Simulation summary

r2SCAN meta-GGA run on clinoenstatite (MgSiO3) (space group P21/c, No. 14) finished: lattice thermal conductivity in its best direction at 300 K by the Boltzmann equation in r2SCAN = 11.87 W/(m K)
r2SCAN meta-GGA run on BaLa2ZnO5 (space group I4/mcm, No. 140) finished: lattice thermal conductivity in its best direction at 300 K by the Boltzmann equation in r2SCAN = 2.80 W/(m K)
r2SCAN+rVV10 run on Al2BiP (space group I-42d) finished: lattice thermal conductivity in its best direction at 300 K by the Boltzmann equation in r2SCAN = 24.11 W/(m K)
r2SCAN meta-GGA run on SrLu2S4 (space group Pnma, No. 62) finished: lattice thermal conductivity in its best direction at 300 K by the Boltzmann equation in r2SCAN = 4.50 W/(m K)
r2SCAN meta-GGA run on monoclinic Cu2GeS3 (space group Cc) finished: lattice thermal conductivity in its best direction at 300 K by the Boltzmann equation in r2SCAN = 6.47 W/(m K)
r2SCAN meta-GGA run on CdO (space group P63/mmc, No. 194) finished: lattice thermal conductivity in its best direction at 300 K by the Boltzmann equation in r2SCAN = 21.07 W/(m K)
r2SCAN meta-GGA run on SrMgCl4 (space group I41/a, No. 88) finished: lattice thermal conductivity in its best direction at 300 K by the Boltzmann equation in r2SCAN = 1.25 W/(m K), rise in the lattice thermal conductivity in r2SCAN at 300 K with one isotope of each element = 0.75 %
r2SCAN+rVV10 run on ordered ZnSe0.75S0.25 (space group I-42m, No. 121), temperature: 300 finished: lattice thermal conductivity in its best direction at 300 K by the Boltzmann equation in r2SCAN = 18.33 W/(m K), mean lattice thermal conductivity with one isotope of each element at 300 K by the Boltzmann equation in r2SCAN = 18.23 W/(m K), share of the heat-carrying phonons' scattering that is by four-phonon collisions at 300 K by the Boltzmann equation in r2SCAN = 15.0 %, free path beyond which half of the heat is carried at 300 K by the Boltzmann equation in r2SCAN = 294.0 nm, lattice thermal conductivity along a at 300 K by the Boltzmann equation in r2SCAN = 17.10 W/(m K), lattice thermal conductivity along b at 300 K by the Boltzmann equation in r2SCAN = 17.10 W/(m K)
r2SCAN meta-GGA run on B3 BeSe finished: lattice thermal conductivity in its best direction at 300 K by the Boltzmann equation in r2SCAN = 100.14 W/(m K), rise in the lattice thermal conductivity in r2SCAN at 300 K with one isotope of each element = 139.6 %
r2SCAN meta-GGA run on Zn3InAlO6 (space group R3m) finished: lattice thermal conductivity in its best direction at 300 K by the Boltzmann equation in r2SCAN = 30.58 W/(m K)
r2SCAN meta-GGA run on baddeleyite-type HfO2 finished: lattice thermal conductivity in its best direction at 300 K by the Boltzmann equation in r2SCAN = 13.83 W/(m K)
r2SCAN+rVV10 run on pyrite-type CdSe2 finished: lattice thermal conductivity in its best direction at 300 K by the Boltzmann equation in r2SCAN = 1.71 W/(m K)
r2SCAN+rVV10 run on Al2SiTe (space group I-42d, No. 122) finished: lattice thermal conductivity in its best direction at 300 K by the Boltzmann equation in r2SCAN = 16.66 W/(m K), rise in the lattice thermal conductivity in r2SCAN with dispersion forces at 300 K with one isotope of each element = 5.06 %
r2SCAN meta-GGA run on KZnScTe3 (space group Cmcm) finished: lattice thermal conductivity in its best direction at 300 K by the Boltzmann equation in r2SCAN = 2.25 W/(m K)
r2SCAN meta-GGA run on B20 RuGe (space group P213) finished: lattice thermal conductivity in its best direction at 300 K by the Boltzmann equation in r2SCAN = 8.95 W/(m K), rise in the lattice thermal conductivity in r2SCAN at 300 K with one isotope of each element = 4.2 %
r2SCAN meta-GGA run on Mg3TeO6 (space group R-3) finished: lattice thermal conductivity in its best direction at 300 K by the Boltzmann equation in r2SCAN = 8.37 W/(m K)
r2SCAN meta-GGA run on HfSiO4 (space group I41/amd) finished: lattice thermal conductivity in its best direction at 300 K by the Boltzmann equation in r2SCAN = 22.23 W/(m K)
r2SCAN+rVV10 run on wolframite-type InNbO4 finished: lattice thermal conductivity in its best direction at 300 K by the Boltzmann equation in r2SCAN = 13.00 W/(m K)
r2SCAN+rVV10 run on Cd3BeS4 (space group I-42m, No. 121) finished: lattice thermal conductivity in its best direction at 300 K by the Boltzmann equation in r2SCAN = 6.33 W/(m K)
r2SCAN meta-GGA run on Gd2Cu2As3O (space group P21/m), temperature: 300 (remark: without scattering by electrons or spins; metallic, and in good metals electrons carry most of the heat; the lattice part leaves out scattering by electrons, so may be too high) finished: lattice thermal conductivity in its best direction at 300 K by the Boltzmann equation in r2SCAN = 5.12 W/(m K), mean lattice thermal conductivity with one isotope of each element at 300 K by the Boltzmann equation in r2SCAN = 3.81 W/(m K), lattice thermal conductivity along a at 300 K by the Boltzmann equation in r2SCAN = 4.91 W/(m K), lattice thermal conductivity along b at 300 K by the Boltzmann equation in r2SCAN = 5.12 W/(m K), lattice thermal conductivity along c at 300 K by the Boltzmann equation in r2SCAN = 1.33 W/(m K)
r2SCAN meta-GGA run on KDyS2 (space group R-3m, No. 166) finished: lattice thermal conductivity in its best direction at 300 K by the Boltzmann equation in r2SCAN = 5.66 W/(m K)
r2SCAN meta-GGA run on Zn3InGaO6 (space group R3m, No. 160) finished: lattice thermal conductivity in its best direction at 300 K by the Boltzmann equation in r2SCAN = 27.89 W/(m K)
r2SCAN meta-GGA run on Zn3Hf2O7 (space group Cmc21, No. 36) finished: lattice thermal conductivity in its best direction at 300 K by the Boltzmann equation in r2SCAN = 3.47 W/(m K)
r2SCAN meta-GGA run on ordered In0.75Ga0.25P (space group P-43m, No. 215) finished: lattice thermal conductivity in its best direction at 300 K by the Boltzmann equation in r2SCAN = 49.12 W/(m K)